DFT results

HfN [P63/mmc] was studied in r2SCAN, where its elastic shear modulus equals 174 GPa and its tensile modulus equals 432 GPa. In the lab, HfN (Fm-3m) shows a Young's modulus of 420 GPa (ceramic, 298 K, 5% porosity). In the lab, HfN (rock salt, Fm-3m) shows a shear modulus of 174 GPa.
Within TASK, B1 indium mononitride is found to have a TASK-calculated energy separation between the lowest direct gap and the fundamental gap of 0.86 eV.
Within HSE06, KVMoO₆ [No. 160] is found to have a calculated electronic band gap of 3.2 eV.
Within HSE06, CsNa₂Sn₃Sb₃ [No. 156] is found to have a calculated Eg^dir of 0.59 eV.
Na2SnGeBr6 [R3] was studied in DD-r2SCANH with spin-orbit coupling, where its calculated electronic band gap equals 3.9 eV.
Pb₂TiO₃(TeO₃) [No. 146] was studied in HSE06, where its formation energy per atom equals -1.6 eV atom⁻¹.
thallium gallium ditelluride (TlGaTe₂) [No. 140] (temperature: 600, bands: hse06, carriers: electrons, doping: 19) was studied in r2SCAN's bands fitted to HSE06's (with spin-orbit coupling), where its HSE06 band gap of the underlying bands, including spin–orbit coupling equals 0.81 eV.
silver diphosphide (AgP₂) [No. 14] (temperature: 600, bands: hse06, doping: 21) was studied in r2SCAN's bands fitted to HSE06's (with spin-orbit coupling), where its HSE06+SOC band gap of the bands used (negative for band overlap) equals 1.20 eV.